- isolated Ru adatom on Ru(0001) with 0.25 ML of Ag substituted into the surface layer: RPBE (remark: the same calculation in r2SCAN+rVV10 missed its lab check on metal adatoms; the added element's arrangement is assumed) E$_{ads}$ (vs. isolated atom, negative = bound) -5.205 eV
- isolated Ru adatom on a pseudomorphic Nb monolayer on Mo(110): r2SCAN+rVV10 (remark: this method missed its lab check on metal adatoms; the added element's arrangement is assumed) E$_{ads}$ (vs. isolated atom, negative = bound) -6.186 eV